Simulation summary

We ran PBEsol on PrAuBi2 (P4/nmm) and found that its f-electron excitation energy to the unoccupied bands in the Hubbard-I approximation is 4.3 eV. When Li2CrO2 (Immm) is calculated with r²SCAN, the formation energy is -2.03 eV/atom. When Rb2NiMnCl6 (P4/mmm) (element: Ni) is calculated with PBEsol+U+V, the average Hubbard interaction ⟨U⟩ by the linear-response (LR) method is 6.80 eV, the average metal–ligand intersite Hubbard V from linear response is 0.38 eV and the d-orbital contribution to the valence band maximum from PBEsol+U+V is 4 %. We ran r²SCAN+rVV10 on MgRh2As (Fm-3m) and found that its cell volume per atom is 14.2 Å³ per atom. We ran r²SCAN on skutterudite RhAs3 and found that its theoretical density is 7.09 g/cm³, its decomposition energy (negative if stable) is -68 meV atom⁻¹ and its atomization energy per atom is 4.01 eV/atom. When it is measured, the density is 7.21 g/cm³ (skutterudite, 298 K, X-ray density). We ran r²SCAN+rVV10 on HeCdV2O6 (C2/m) and found that its compression modulus is 45 GPa. We ran r²SCAN on NaOsO3 (R-3) and found that its theoretical density is 6.93 g/cm³ and its atomization energy per atom is 4.95 eV/atom. We ran r²SCAN+rVV10 on AgTaCl7 (P-1) and found that its magnetic moment is 0.00 μ_B/atom.